First-principles data

| formula | space group | system | functional | result |
|---|---|---|---|---|
| AgAlGe (silver aluminum germanide) | Ama2 | wavelength: 633, thickness: 10 | PBEsol | ⟨σ_abs⟩/V over the 400–700 nm band for a small sphere in H₂O 5.7 μm² per μm³; ⟨σ_abs⟩/V over the 700–1350 nm band for a small sphere in H₂O 1.6 μm² per μm³; ⟨ε_2^inter⟩ (λ = 800–2500 nm) 96.9 |
| SnAgSb3Te3 | R3m | wavelength: 633, thickness: 10 | r2SCAN | ⟨σ_abs⟩/V over the 400–700 nm band for a small sphere in H₂O 5.9 μm² per μm³; ⟨σ_abs⟩/V over the 700–1350 nm band for a small sphere in H₂O 1.7 μm² per μm³; ⟨ε_2^inter⟩ (λ = 800–2500 nm) 110.8 |
| NaAuTe (sodium gold telluride) | P63/mmc | - | r2SCAN+rVV10 | ⟨σ_abs⟩/V over the 400–700 nm band for a small sphere in H₂O 5.9 μm² per μm³ |
| intermetallic BaRu2Sn2 | Fddd | - | r2SCAN | ⟨σ_abs⟩/V over the 400–700 nm band for a small sphere in H₂O 19.6 μm² per μm³ |